{"formula": "NbOFCl monolayer, NbOI2 structure type, alternately Cl- and F-bridged, dimerized across Cl", "case": "optimized from a polar starting geometry", "xc": "PBEsol", "remark": "not checked against measurements; another form is lower than the polar one", "computed band gap [eV]": 0.60}
{"formula": "4H-SiC", "sg": "P63mc", "case": "vanadium (V, which isn't a vacancy) on Si's site next to interstitial F, 4H polytype, charge -2, spin 1, on the hexagonal site of Si, about Cs symmetry, nucleus: F with 2 Si at 1.86 Å and 1 V at 1.92 Å, part of the defect, 1.92 Å from the atom with the most spin", "xc": "HSE06", "remark": "in a test radical the isotropic part was over 25% off the all-electron value", "a_iso(¹⁹F) [MHz]": -5.24, "anisotropic hf coupling A_aniso of ¹⁹F (A∥ = A_iso + 2A_aniso) [MHz]": 5.70}